Compound & Case & Method & Remark & s-channel spin population in the atom's projector augmented-wave sphere [electrons] & p-projected spin density integrated over the atomic PAW sphere [electrons] \\
\hline
amorphous InGaZnO4 of low density (5.53 g/cm³) & O atom (neighbours Ga at 1.82 Å (which has 3 O), Ga at 1.88 Å (3 O), Zn at 2.01 Å (4 O); 2.4 Å from the defect) at an O vacancy holding one H (charge 0; as H on metal; the missing O was bonded to 1 In and 2 Ga; nearest metals Ga at 1.6 Å, In at 2.1 Å, Ga at 2.4 Å, In at 3.5 Å and Zn at 3.5 Å) & DFT-r2SCAN & a learned potential made the glass; this form is never the stable one in HSE06 & 0.005 & 0.056 \\